the fifth transition state in the aqueous cleavage of the Si-O bond of SiF3-OAl(OH)3⁻ (a cluster model of a silicate of Al) by OH⁻ (3 further explicit waters, etchant at 1 mol/L, associative path; at this point: H transfer) was studied in B3LYP-D4/C-PCM (remark: continuum solvation is poor at so high a charge), where its silicon–oxygen separation along the bond to the leaving group equals 1.798 angstrom and its magnitude of the imaginary frequency ν‡ equals 591 1/cm. Within ωB97X-D3(BJ), the pre-reactive complex in the gas-phase reaction of Si(OCH3)3(CH2CH2CH3) with Si(OH)(OSiH3)3 to give Si(OH)(OCH3)2(CH2CH2CH3) and Si(OCH3)(OSiH3)3 (singlet; second reactant: a molecular model of a lone silanol; surface modeled: silica) is found to have a Si-O distance (shorter bond that the reaction breaks) of 1.62 Å, a Si-O Mayer bond order (shorter bond that the reaction breaks) of 1.31, a Si-O distance (longer bond that the reaction breaks) of 1.64 Å, a Si-O Mayer bond order (longer bond that the reaction breaks) of 1.13, a Si–O distance for the shorter bond formed in the reaction of 3.15 angstrom and a Mayer bond order (MBO) of the shorter Si–O bond made in the reaction of 0.00. Within B3LYP-D4/C-PCM, the first transition state in the aqueous cleavage of the Si-O bond of SiF3-OZr(OH)3 (a cluster model of a silicate of Zr) by acid hydrolysis with H3O⁺ (3 further explicit waters, etchant at 1 mol/L, associative path; at this point: Si-O forms and H transfer) is found to have a silicon–oxygen separation along the bond to the leaving group of 1.621 angstrom, a magnitude of the imaginary frequency ν‡ of 729 1/cm, a r(Si–O, forming) of 1.879 angstrom and a ∠(incoming group···central atom–leaving group) of 88 °. the first transition state in the wet etching of SiO2 by F⁻(aq), modeled as Si-O bond breaking in the SiF3-OSi(OH)3 cluster (1 further explicit water, etchant at 1 mol/L, associative path; at this point: Si-F forms) was studied in B3LYP-D4/C-PCM, where its silicon–oxygen separation along the bond to the leaving group equals 1.582 angstrom, its magnitude of the imaginary frequency ν‡ equals 61 1/cm, its r(Si–F, forming) equals 2.842 angstrom and its ∠(incoming group···central atom–leaving group) equals 79 °. Within B3LYP-D4/C-PCM, the second intermediate in the aqueous cleavage of the Si-O bond of Si(OH)2F-OSi(OH)3 (a cluster model of SiO2) by acid hydrolysis with H3O⁺ (4 further explicit waters, etchant at 1 mol/L, associative path; at this point: adduct) is found to have a silicon–oxygen separation along the bond to the leaving group of 1.723 angstrom. Within B3LYP-D4/C-PCM, the first transition state for wet OH⁻ cleavage of the Si-O bond in Si(CH3)(OH)2-OSiH3, a low-k organosilicate cluster model, in water (no further explicit waters, etchant at 1 mol/L, associative path; at this point: Si-O forms) is found to have a silicon–oxygen separation along the bond to the leaving group of 1.684 angstrom, a magnitude of the imaginary frequency ν‡ of 183 1/cm, a r(Si–O, forming) of 2.408 angstrom and a ∠(incoming group···central atom–leaving group) of 171 °. Within B3LYP-D4/C-PCM, the third transition state in the aqueous cleavage of the Si-O bond of Si(OSiH3)F2-OSiH3 (a cluster model of SiO2) by F⁻ (4 further explicit waters, etchant at 1 mol/L, associative path; at this point: 3 H transfers) is found to have a silicon–oxygen separation along the bond to the leaving group of 1.799 angstrom and a magnitude of the imaginary frequency ν‡ of 766 1/cm.